Calculations on a substitutional magnesium impurity at the hafnium site (Mg_Hf) in monoclinic hafnium oxide (total magnetic moment 1 μB for q = -1 and 0 μB for q = -2) with DD-r2SCAN (remark: one charge is never the lowest (negative U); such barriers missed their lab check, and real ones can be far lower) yield a classical electron trapping barrier from configuration-coordinate potential energy curves, defect charge -1 before capture of 2.48 eV.

With rev-vdW-DF2, we obtain for an ordered monolayer of the silanetriol C12H12O3Si (O-H* + R-Si(OH)3 → O-Si(OH)2R* + H2O, R = biphenyl-4-yl) on β-Si3N4(0001) with 6.0 OH and 6.0 NH per nm² (4 molecules per nm², 2 per cell) (remark: this kind of calculation missed its lab check; the silanes aren't cross-linked) a height of the monolayer's topmost atom above that of the uncoated surface, excluding hydrogen atoms of 9.7 Å.

Calculations on an O atom (bonded to 1 In, 1 Ga and 1 Zn; 2.04 Å from the defect) at interstitial H (charge -1; as a hydroxyl; nearest metals In at 2.5 Å, In at 2.7 Å, Zn at 2.7 Å, In at 2.8 Å and Ga at 3.0 Å) in amorphous In-Ga-Zn oxide (In:Ga:Zn = 2:1:1) with HSE06 on r2SCAN geometries (remark: such values missed their lab check; a learned potential made the glass; metals trap two of the electrons, and in HSE06 such forms are almost never as stable as charge +1; includes a lasting rearrangement of the glass) yield an oxygen-17 quadrupolar coupling C_Q of 4.26 MHz.

With r2SCAN+rVV10, we obtain for one Ar atom on free-standing monolayer 1H-WS2 with two S vacancies, one in each face and as close as they can be (at the transition state for passing through) (remark: bonds of the sheet break open; new bonds form within the sheet; an electronic state is unsure) an absolute height relative to the sheet midplane of 0.00 Å, an in-plane distance from the defect centre of 0.79 Å, a net Bader charge of argon of -0.12 e, a minimum Ar(guest)–W(sheet) distance of 2.47 Å, an average in-plane displacement of the opening's nearest atoms away from the guest of 0.77 Å and a maximum displacement d_max of any atom in the sheet of 1.62 Å.

Calculations on the reaction HfCl4 → HfCl3* + Cl* at a full inhibitor layer of diethyl sulfide (bound by Et2S → C2H5S* + C2H5*; 2.5 per nm²) on pristine Ru(0001) (1.57 nm² surface unit cell, gas-phase pressure of 10 Pa) with transition-state theory on optB88-vdW//r2SCAN+rVV10 (remark: not checked against measurements; the inhibitors move aside, over an unknown barrier; the product can fall back, so it assumes a further step that takes 1 s; with estimated vibrations) yield a common logarithm of the net per-site reaction rate in s⁻¹ at 150 °C, competition from other reactions ignored of -7.9, a common logarithm of the net per-site reaction rate in s⁻¹ at 250 °C, competition from other reactions ignored of -6.3 and a common logarithm of the net per-site reaction rate in s⁻¹ at 350 °C, competition from other reactions ignored of -6.5.

Calculations on Pb on Mg's site in MgO (Fm-3m) (in its lowest form at each charge) with HSE06 hybrid DFT (remark: the supercell may bias an open shell's anisotropy; not checked against measurements) yield a one third of the trace of the isotropic elastic dipole tensor, Tr(P)/3, in the +1 charge state with the Fermi energy at the valence-band edge (positive if the defect expands the lattice) of 16.2 eV.

Calculations on an O atom (bonded to 2 In, 1 Ga and 1 Zn; 3.81 Å from the defect) at an O vacancy (charge +2; the missing O was bonded to 2 In and 1 Ga; nearest metals In at 2.4 Å, Ga at 2.6 Å, Ga at 2.8 Å, In at 3.0 Å and Ga at 3.2 Å) in a-InGaZnO (In:Ga:Zn = 1:2:1) with r2SCAN meta-GGA (remark: not checked against measurements; a learned potential made the glass; without the cell's charged background, about 0.2 eV higher per unit of positive charge; with the core hole its sign may differ) yield an initial-state chemical shift of the O 1s binding energy from its mean in the defect-free film of -0.08 eV and a change in the atom's initial-state O 1s binding energy on introducing the defect of 0.18 eV.

Calculations on a Ga atom (bonded to 5 O; to 4 O without the defect; 3.68 Å from the defect) at interstitial H (charge -1; as H on metal; nearest metals Ga at 1.6 Å, Zn at 1.8 Å, Zn at 2.8 Å, Ga at 2.9 Å and Ga at 2.9 Å) in amorphous Ga-Zn oxide (Ga:Zn = 1:2) with r2SCAN meta-GGA (remark: not checked against measurements; a learned potential made the glass; usually not the lowest form at this charge; without the cell's charged background, about 0.2 eV higher per unit of positive charge; with the core hole its sign may differ) yield an initial-state chemical shift of the Ga 1s binding energy from its mean in the defect-free film of 0.04 eV and a change in the atom's initial-state Ga 1s binding energy on introducing the defect of -0.13 eV.

Calculations on B13C2 (R-3m) with rev-vdW-DF2 yield a cell volume per atom of 7.4 A^3/atom.

With DD-r2SCAN, we obtain for a substitutional technetium impurity at the silicon site (Tc_Si) in 4H-silicon carbide (at the h site of Si, total magnetic moment 1 μ_B for q = 0 and 0 μ_B for q = -1) a (0/−) acceptor level above the valence band of 2.60 eV and a (0/−) acceptor level below the conduction band of 0.90 eV.

With DD-RSH-CAM, we obtain for magnesium in an interstitial position (Mg_i) in c-boron nitride (remark: a further charge may be stable; a lower state may be missing; this method missed its lab check) a highest stable charge state of 2 e and a minimum stable charge state of 0.00 e.

Calculations on fcc Cu(110) with one adsorbed F atom per cell (108 Å² surface cell) with LAK + Boltzmann transport (remark: the same calculation in r2SCAN missed its lab check) yield a diffusivity of surface scattering, 1 - p (0 if perfectly specular) of 0.193, a surface-scattering contribution to the resistivity–thickness product per surface, thick-film limit, averaged over current directions of 2.55 μΩ cm nm, a dρ/d(1/t) per surface in the thick-film limit, J ∥ [1-10] of 1.78 μΩ cm nm, a dρ/d(1/t) per surface in the thick-film limit, J ∥ [001] of 3.33 μΩ cm nm, a diffuse scattering cross section per defect of 9.0 Å² and a Δ(ρt) relative to the clean surface, per defect per nm² of 1.19 μΩ cm nm.

With DFT (PBEsol), we obtain for interstitial O at the coincidence interface of NiAl(110) with bcc Ta(110) (1 solute per 0.70 nm², 2:3 surface unit cell match, twist angle 0°, Ta strain 0.1% and 0.1%) (remark: the same calculation in r2SCAN missed its lab check; an idealized interface, with no sites tried inside the Ta; the conductor would break within itself first) an effect of solute on work of separation, per solute atom, Rice-Wang (positive = cohesion-enhancing, negative = embrittling), Ta-side fracture surface carrying the solute of -0.77 eV.

Calculations on gaseous AlHPh (name: hydrido(phenyl)aluminium) with ωB97M-V//ωB97X-D3(BJ) (remark: not checked against measurements) yield an IP_vert of 7.17 eV, an adiabatic ionization energy (AIE) of 6.32 eV, a VEA of 0.84 eV, an AEA of 1.28 eV and a vertical detachment energy (VDE) of the anion of 1.57 eV.

With transition-state theory on rev-vdW-DF2//r2SCAN+rVV10, we obtain for tetrakis(dimethylamido)hafnium adsorbed on bare C54 TiSi2(001) surface (supercell area of 1.57 nm²) (remark: not checked against measurements; the slab has a lower form) an E_a(molecular desorption, 250 °C) in the Arrhenius rate law of 3.09 eV, a log10(k_des/s⁻¹) for molecular desorption at 150 °C of -13.1, a log10(k_des/s⁻¹) for molecular desorption at 250 °C of -6.0, a log10(k_des/s⁻¹) for molecular desorption at 350 °C of -1.3 and a log10(k_des/s⁻¹) for molecular desorption at 450 °C of 2.1.

Calculations on the reaction O-H* + Ru(EtCp)2 → O-Ru(EtCp)* + EtCpH (Ru(EtCp)2 = bis(ethylcyclopentadienyl)ruthenium) at a full inhibitor layer of 3-hexyne (bound by hexyne + H* → C6H11*; 2.7 per nm²), less one molecule per cell, on a-TiO2 slab with 4.1 surface OH per nm² (supercell area of 1.46 nm²) with rev-vdW-DF2//r2SCAN+rVV10 (remark: not checked against measurements; one patch of a glass that a learned potential made) yield a ΔE_rxn (separated reactants → adsorbed products) of 0.08 eV.

Calculations on a single gas-phase pair of neutral H and Si atoms (lowest electronic state found, head-on collision, vs. center-of-mass energy) with scalar-relativistic LDA (remark: not checked against measurements) yield an apsis of the collision at 1000 eV of 0.1094 Å.

Calculations on one impact of a neutral 25 eV H atom on amorphous SiO2 surface with a free OH density of 1.4 nm⁻² (incident along the normal, aimed at a point 0.1 Å from the highest Si atom, on a line that passes 1.28 Å from O at the top and 1.96 Å from H 0.1 Å above the top, slab at 0 K, depths below the host's highest atom, negative above it) with r2SCAN molecular dynamics (remark: the pseudopotentials make the closest collision's repulsion too low; one trajectory, not a mean; a learned potential made the glass) yield a potential energy gain after 5.7 fs of 5.01 eV, a potential energy gain after 6.8 fs of 1.08 eV, a potential energy gain after 7.7 fs of 0.61 eV, a potential energy gain after 8.7 fs of 0.75 eV, a potential energy gain after 9.7 fs of 1.07 eV and a potential energy gain after 50 fs of 1.72 eV.

With rev-vdW-DF2//r2SCAN+rVV10, we obtain for H2O adsorbed on a full inhibitor layer of aniline (bound by aniline → C6H6N* + ½ H2; 2.0 per nm²) on pristine Co(0001) (supercell area of 1.47 nm²) (remark: r2SCAN+rVV10 missed its lab check on layers' densities and losses; includes a rearrangement of the surface) an adsorption energy for molecular (undissociated) adsorption, negative if favorable of -0.48 eV.

With r2SCAN with semicore states, we obtain for an O atom (bonded to 1 In, 1 Ga and 1 Zn at 1.86 to 2.13 Å) in a-InGaZnO (In:Ga:Zn = 1:1:2) (melt-quench model no. 5, without defects) (remark: such values missed their lab check; a learned potential made the glass) an oxygen-17 quadrupolar coupling C_Q of 4.50 MHz.

Calculations on an O atom (bonded to 3 In and 1 Zn; 3.72 Å from the defect) at interstitial H (charge +1; as a hydroxyl; nearest metals Ga at 2.4 Å, In at 2.6 Å, In at 2.9 Å, In at 3.1 Å and In at 3.3 Å) in a-InGaZnO (In:Ga:Zn = 10:1:1) with LAK on r2SCAN geometries (remark: such values missed their lab check; a learned potential made the glass; includes a lasting rearrangement of the glass) yield an oxygen-17 quadrupolar coupling C_Q of 1.45 MHz.

Calculations on gaseous W(CO)(NH3) (name: ammine(carbonyl)tungsten) with ωB97M-V without VV10//ωB97X-D3(BJ) (remark: not checked against measurements) yield a rotationally averaged electronic polarisability in the static limit of 17.2 Å3.

With rev-vdW-DF2, we obtain for bond cleavage in CHNH2* yielding CNH2* and H* on the Mo/N-terminated (001) facet of β-phase Mo2N (remark: this method missed its lab check) a transition-state energy relative to the adsorbed reactant of 0.21 eV.

Calculations on the reaction [Co(H2O)6]²⁺ + CH3O3S⁻ ⇌ [Co(CH3O3S)(H2O)5]⁺ + H2O in aqueous solution (ligand, in any protonation state: methanesulfonate) with r2SCAN-D4/SMD//B3LYP-D4 with no outer waters (remark: the same calculation in ωB97M-V/SMD missed its lab check; the method's mean absolute error on like measurements is 8.8 log units) yield a decadic logarithm of the complexation constant at 25 °C of 2.9.

Calculations on the initial uptake of (1,3-cyclohexadiene)(p-cymene)ruthenium with no inhibitor on clean (110) surface of tungsten in comparison with amorphous SiO2 bearing 4.1 OH per square nanometer (precursor pressure at the surface 10 Pa) with transition-state theory on optB88-vdW//r2SCAN+rVV10 (no better than guessing on published processes) (remark: r2SCAN+rVV10 missed its lab check on sticking probabilities; first steps on ideal surfaces, not a film's selectivity; one patch of a glass that a learned potential made; the limits are for a further step that takes 1 s or no time; the slab has a lower form; this approach missed its lab check on selectivity; uptake on SiO2 may be too low; uptake on W(110) may be too high) yield a lower limit of log10 r_uptake(W(110)) − log10 r_uptake(SiO2) at 150 °C of 0.0, a lower limit of log10 r_uptake(W(110)) − log10 r_uptake(SiO2) at 250 °C of 0.0, a lower limit of log10 r_uptake(W(110)) − log10 r_uptake(SiO2) at 350 °C of 0.4, a log10(uptake rate on W(110) / uptake rate on SiO2) at 150 °C, upper limit of 4.1, a log10(uptake rate on W(110) / uptake rate on SiO2) at 250 °C, upper limit of 7.2 and a log10(uptake rate on W(110) / uptake rate on SiO2) at 350 °C, upper limit of 8.7.

Calculations on interstitial H in amorphous In-Zn oxide (In:Zn = 1:3) (153-atom sample no. 1, Fermi level at the conduction band minimum, against ½H2) with HSE06 hybrid DFT (remark: a learned potential made the glass; not checked against measurements) yield a formation energy of the energetically most favourable site, charge +1 of -1.20 eV and a lowest formation energy over sites at charge -1, considering only hydride configurations at -1 of 1.07 eV.

With PBE0-D3(BJ)//ωB97X-D3(BJ), we obtain for gaseous RuClBr2 (name: dibromochlororuthenium) a sextet energy relative to the quartet (without ZPE) of 0.26 eV and a relative electronic energy of the doublet state (quartet = 0) of 0.51 eV.

Calculations on an O vacancy with 2 neighboring O replaced by 2 N, near the a-HfO2/a-In2O3 interface (2.4 Å into the a-In2O3 from interface 1) with TASK (remark: one site in one model; the glass itself may hold the carrier; a nearby site is lower; a lower state of another sort isn't counted; includes a wider rearrangement of the stack; the same calculation in HSE06 missed its lab check) yield a +2/0 CTL referenced to the VBM of amorphous In2O3 of 0.69 eV.

Calculations on the etch step (*Si)2GeF2 + HF(g) → (*Si)GeF3 + *SiH (HF breaking the Ge-Si back bond; once the site has reacted with 1 F2; Ge in place of the reacting Si atom) on Si(100)(2×1)-F, one F atop each dimer atom (cell area 1.18 nm²) with ωB97M-V//r2SCAN+rVV10 (remark: r2SCAN+rVV10 missed its lab check on barriers) yield an energy barrier from the adsorbed state of 2.09 eV, an energy of the transition state relative to the isolated reactants of 1.70 eV, a reverse barrier of 2.00 eV and an overall activation energy, taken as the largest climb from any state to a later one of 2.09 eV.

With DFT (PBEsol), we obtain for a substitutional nickel impurity at the titanium site (Ni_Ti) in δ-titanium nitride (remark: it may have changed its form; not checked against measurements) a strain-induced change in formation energy, (001) biaxial strain of +2% of -123 meV.

With r2SCAN meta-GGA, we obtain for AlN with 16.7% cation-site In doping in the layered-hexagonal (h-BN-type) phase, layers held planar (in-plane lattice fixed to that of wurtzite (0001) at -3% biaxial strain, one Al40In8N48 special quasirandom structure) (remark: not checked against measurements) an energy above the wurtzite film of 706.0 meV per formula unit.

Calculations on Mo thermal ALD on Mo(321) with Mo(C6H6)2 as the precursor and O2 as the co-reactant (doses: 10 Pa for 2 s then 100 Pa for 10 s, with 5 s purges) with a mean-field microkinetic model on rev-vdW-DF2 (worse than guessing on published processes) (remark: this model missed its lab check; every site acts as a step edge in the model; the precursor already loosens a ligand as it lands; the model has no sink for the precursor's carbon, so any that stays limits growth; saturation is unsure, as dense layers rebuild the surface; self-limited growth) yield a net Mo GPC at 400 °C of 3.0 atoms/nm².